Calculated properties

- MnRh5Al2 (P4/mmm): r2SCAN K0 207 GPa
- SrCu2ZnSe3 (Pnma): r2SCAN K0 52 GPa
- Pt2Be (P-3m1): r2SCAN+rVV10 K0 225 GPa
- Pt2Bi3 (R-3): r2SCAN K0 69 GPa
- disodium peroxide (P-62m): PBEsol K0 53 GPa
- Pt2Se3 (R-3m): r2SCAN+rVV10 K0 59 GPa
- Fe3Al8 (C2/c): r2SCAN K0 114 GPa
- CsBaSrLaMg4Be4Al8N16 (I-4): r2SCAN K0 145 GPa
- Pd2CuAs6 (Pca21): r2SCAN K0 111 GPa
- Hf2Te (C2/m): r2SCAN K0 85 GPa
- LiNiVO4 (P4122): r2SCAN K0 137 GPa
- gupeiite (triiron silicide): r2SCAN K0 175 GPa
- Pd3S8 (R-3): r2SCAN+rVV10 K0 81 GPa
- Ni4CoTe8 (P-3m1): r2SCAN K0 60 GPa
- GaAl5O9 (P3c1): r2SCAN K0 253 GPa
- MgMo3B8 (C2/m): r2SCAN K0 264 GPa
- KHf3N4 (R-3m): r2SCAN+rVV10 K0 170 GPa
- Cs4Ta2S11 (Pca21): r2SCAN+rVV10 K0 19 GPa
- CoNi3Si4 (Pm): r2SCAN K0 190 GPa
- ReTeSe (P-1): r2SCAN+rVV10 K0 50 GPa
- TiV4O12 (P213): r2SCAN+U K0 71 GPa
- Hf4Ta12InSe7 (P4mm): r2SCAN+rVV10 K0 94 GPa
- Ca2Os2O7 (Fd-3m): r2SCAN+U K0 176 GPa
- germanium(II) bromide (P-3m1): r2SCAN+D4 K0 17 GPa